Compound  Space group  Method  Result
Ba(PF6)2  P1  r2SCAN  refractive indices for light polarised (at θ = 29° from z and φ = −172° from x) 1.388; refractive indices for light polarised (at θ = 61° from z and φ = 0° from x) 1.396; refractive indices for light polarised (at θ = 86° from z and φ = 92° from x) 1.403
ordered In<sub>0.5</sub>Al<sub>0.5</sub>As  R3m  r2SCAN and r2SCAN+rVV10  refractive indices for light polarised (across c) 3.125; refractive indices for light polarised (along c) 3.146
LaBaON  Pca2<sub>1</sub>  r2SCAN  refractive indices for light polarised (along a) 2.249; refractive indices for light polarised (along b) 2.185; refractive indices for light polarised (along c) 2.235
hexagonal CdLiBO<sub>3</sub>  -  r2SCAN  refractive indices for light polarised (across c) 1.797; refractive indices for light polarised (along c) 1.726